According to r²SCAN, with independent particles, NaSc3Se4 (sodium scandium selenide) (R-3m, no. 166) has an extinction coefficient k of the film at 365 nm of 0.96 and a real part of the film's complex refractive index at 365 nm of 2.69. According to HSE, Cu<sub>2</sub>CdGeTe<sub>2</sub>Se<sub>2</sub> (C2) has a theoretical E<sub>g</sub> (direct) of 0.75 eV.